formula & space group & system & theory & remark & result \\
\hline
InSn & P4/mmm & under uniaxial strain of -1% in the [100] direction & DFT-LDA & doubtful: the k-mesh, or the interpolation on it, may be too coarse; without LO-TO splitting & maximum zone-center phonon frequency (no LO-TO splitting) 94 cm-1 \\
RbLiSeO₄ & F4̄3m & - & MACE-MPA-0+D3(BJ) (machine-learned potential) & - & bulk modulus 39 GPa \\
InGaAl₂N₄ & R3̄m & - & PET-OMAD-S (machine-learned potential) & - & lattice thermal conductivity (κxx + κyy + κzz)/3 at 300 K 9.776 W/(m·K); in-plane (⊥ c) lattice thermal conductivity at 300 K 11.12 W/(m·K); lattice contribution to the c-axis thermal conductivity at 300 K 7.092 W/(m·K); mean phonon thermal conductivity κph at 300 K, excluding phonon-isotope scattering 9.806 W/(m·K) \\
Ni₂Cu₃Al₃ & P6̄2m & - & SevenNet-l3i5 (machine-learned potential) & - & bulk modulus 143 GPa \\
Au₃Zn & P4/mmm & - & r2SCAN meta-GGA & - & E_form -0.13 eV atom⁻¹ \\
AgGa₂BiTe₂ & I4̄m2 & - & SevenNet-0 (machine-learned potential) & - & elastic constant C44 13.15 GPa; Poisson's ratio (Hill) 0.363; longitudinal wave speed cL in a polycrystal 2.883 km s⁻¹; isotropic aggregate VS 1.337 km s⁻¹; elastic Debye temperature θD 140.2 K \\
InGa₃PSb₃ & P3m1 & under uniaxial strain of -3% in the [11̄00] direction & r2SCAN meta-GGA & - & mean strain normal to the load axis 0.752 % \\
GaAlS₃ & R3c & - & DFT (PBEsol) & - & atomic volume 17.5 Å3/atom \\